According to sX-LDA, the (11-20) surface plane of Ga₂AlBAs₄ in R3m (5.8 Å film) has an ionization potential of 5.13 eV. According to GGA-PBEsol, F on the O site (next to 2 Ta) in NaBa₃Ta₂O₉ in P-3m1 (1 in 18) has a lattice constant a of 5.846 Å, a lattice constant c of 7.323 Å, a mean distance from the doped site to its 2 nearest neighbours of 2.304 Å and a change in volume per atom of 0.962 %. According to r²SCAN, the neutral Bi self-interstitial in Hf₅Bi₄ in I4/m (27-atom cell) (remark: doubtful: the result may have an error that comes from the set-up or the analysis) has a largest shift of a host atom of 2.992 Å. According to PET-OMAD-S (machine-learned potential), Mg₂Hg₃Zn₂Te₇ in Cm has a formation energy of -0.40 eV/atom. According to GGA-PBEsol, the (11-20) surface plane of YScCSe in R3m (5.4 Å film) has a calculated band gap of 0.54 eV. At the MACE-MPA-0 (machine-learned potential) level, substitutional Mn (12-fold site) in A15 tungsten (1 in 32) shows a substitution energy of 0.05 eV. According to HSE12, a neutral Ni vacancy (next to 9 Ni and 3 Sn) in Ni5Sn in R32 (24-atom cell) (remark: doubtful: the cells may be in different spin or electronic states, so their differences needn't come from the stated change) has a density of states within about 0.4 eV of the Fermi level of 0.232 states/eV per atom, a spin polarisation near the Fermi level of -16.38 %, a net spin moment of the cell of 15.38 μB and a largest spin moment on one atom of 0.975 μB. At the LDA level, the (110) surface of TiNbV in P4/nmm (6.7 Å film) shows a work function of 4.22 eV. According to PET-OMat-S (machine-learned potential), Co₆Pd in I4/mmm has a shear modulus (Hill average) of 90.38 GPa, a Young's modulus (Hill average) of 226.9 GPa, an elastic constant C11 of 304.6 GPa, an elastic constant C12 of 46.72 GPa, an elastic constant C13 of 121.8 GPa and an elastic constant C33 of 204.2 GPa. According to r²SCAN, V2Pt3 in I4/mmm has a lattice constant a of 2.711 Å, a lattice constant c of 19.40 Å, a density of 16.00 g/cm³, a mean distance to the nearest neighbour of 2.657 Å and a shortest distance between two atoms of 2.643 Å. At the BEEF-vdW level, Zn substituting for Al in LaYAl2 in Fm-3m (1 in 16) shows a density of states within about 0.4 eV of the Fermi level of 0.522 states/eV per atom. At the vdW-DF3-opt2 level, Hf2S3Se in P-3m1 shows a calculated band gap of 0.75 eV. At the HSE06 level, CaH₄O₂Cl₂ in C2/m shows an onset of strong absorption (10 per μm) of 7.577 eV, a reflectance at 589 nm of 4.643 %, a refractive index at 589 nm of 1.549, an extinction coefficient at 589 nm of 0.000, a refractive index at 193 nm of 1.766 and an extinction coefficient at 193 nm of 0.000. According to HISS, Co substituting for Si (next to 3 Ge and 1 Sn) in Si2GeSn in R-3m (1 in 16) has a density of states within about 0.4 eV of the Fermi level of 0.105 states/eV per atom. According to HSE06, the (100) surface plane of TiIn in Pmma (9.7 Å film) has a work function of 4.20 eV. At the r²SCAN level, Mo on the Nb site in A15 niobium-tin in Pm-3n (1 in 24) shows a lattice constant a of 5.294 Å, a mean distance from the doped site to its 14 nearest neighbours of 3.056 Å and a change in volume per atom of -0.569 %.